Calculations on Cu2FeO2(BO3) (space group P21/c) with r2SCAN+U yield a net magnetization of 0.00 μB per atom.